First-principles data

crystal & symmetry & case & theory & remark & defect formation energy [eV] \\
\hline
Bi2In2Se5 & #164 & neutral indium-on-selenium antisite defect (In_Se) (next to 3 Bi and 3 In), 36-atom cell, from the pure elements & r²SCAN+D3(BJ)-ATM & - & 1.6 \\
UCaLiF8 & #82 & neutral helium in an interstitial position (He_i), 33-atom cell, from the pure elements & GGA-PBEsol & - & 0.4 \\
FeCaSrBaO6 & #216 & neutral oxygen vacancy (V_O), 30-atom cell, from the pure elements & r²SCAN & - & -0.1 \\
Zr3NbCu2 & P4/mmm & neutral Nb vacancy, 24-atom cell, from the pure elements & GGA-PBEsol & - & 1.4 \\
Al3NiRh2Zr2Hf & #8 & neutral hafnium-on-rhodium antisite defect (Hf_Rh), 27-atom cell, from the pure elements & GAM & doubtful: it includes the strain energy of another functional's geometry & 3.4 \\
La6Ge3I5 & #2 & neutral lanthanum vacancy (V_La) (next to 4 Ge and 2 I), 28-atom cell, from the pure elements & mBEEF & doubtful: it includes the strain energy of another functional's geometry & 4.3 \\
ordered Cd0.5Hg0.5S0.75Te0.25 & #6 & neutral cadmium-on-mercury antisite defect (Cd_Hg) (next to 3 S and 1 Te), 32-atom cell, from the pure elements & AM05 & doubtful: it includes the strain energy of another functional's geometry & -0.8 \\
Cd4AsSe2I & #121 & neutral iodine-on-arsenic antisite defect (I_As), 32-atom cell, from the pure elements & PET-OMat-S (machine-learned potential) & - & 0.6 \\
Sn2Ge5Se3Te4 & #1 & neutral selenium vacancy (V_Se) (4-fold site), 28-atom cell, from the pure elements & r²SCAN & - & 1.8 \\
CrAl7 & Fm-3m & neutral Al vacancy (next to 10 Al and 2 Cr), 32-atom cell, Al-rich & GGA-PBEsol & doubtful & 1.0 \\
ordered GaTeBr0.5I0.5 & #8 & neutral helium in an interstitial position (He_i), 36-atom cell, from the pure elements & DFT-LDA & doubtful: it includes the strain energy of another functional's geometry & 0.1 \\
ordered In1.5Al2.5N3P & #156 & neutral indium self-interstitial (In_i), 64-atom cell, from the pure elements & optB88-vdW & doubtful: it includes the strain energy of another functional's geometry & 5.4 \\
Au2CuTe4 & #12 & neutral boron in an interstitial position (B_i), 28-atom cell, from the pure elements & HSE & doubtful: it includes the strain energy of another functional's geometry & 2.3 \\
Ga9Fe2La & #191 & neutral gallium vacancy (V_Ga) (10-fold site), 24-atom cell, from the pure elements & HSE & doubtful: it includes the strain energy of another functional's geometry & 1.7 \\
GaMn3Hf2 & #166 & neutral manganese-on-gallium antisite defect (Mn_Ga), 24-atom cell, from the pure elements & r²SCAN & doubtful & -0.5 \\
ordered In0.25Ga0.25Al0.5P & #17 & neutral phosphorus vacancy (V_P) (next to 2 Al, 1 Ga and 1 In), 32-atom cell, from the pure elements & HSE & doubtful: it includes the strain energy of another functional's geometry & 3.7 \\